{"compound": "Zr6C5", "space_group": "C2/m", "system": "dilute Ga solute", "method": "r2SCAN meta-GGA", "heat of solution of gallium on the carbon sublattice [eV]": 1.48, "C-site substitutional solution enthalpy of Ga at solute saturation [eV]": 2.79, "volume change per Ga atom substituting for C [Å3]": 12.9}